crystal, symmetry, system, theory, remark, surface energy [J/m2]
Zn2SSe, P3m1, "(11-20) surface, 3.9 Å film", LDA, doubtful: it includes the strain energy of another functional's geometry, 0.44
Nd2SbO2(101) surface, I4/mmm, thickness t = 3.8 Å, GGA-PBE, -, 0.61
Nb2AsP, Imm2, "(100) surface, 10.1 Å film", PW91, doubtful: it includes the strain energy of another functional's geometry, 2.37
SrZrGaSb, Amm2, "(010) surface, 6.3 Å film", PET-MAD-S 1.6 (machine-learned potential), -, 0.99
HfSiO4(010) surface, Cmmm, thickness t = 9.8 Å, GGA-PBEsol, doubtful: it includes the strain energy of another functional's geometry, 1.62
LiSc2Ga2, P4/mbm, "(100) surface, 13.7 Å film", GGA-PBE, -, 1.36
Sc2InN3, C2/m, "(100) surface, 9.6 Å film", GGA-PBE, doubtful: it includes the strain energy of another functional's geometry, 1.88
MoP, P-6m2, "(11-20) surface, 9.6 Å film", GGA-PBEsol, -, 2.73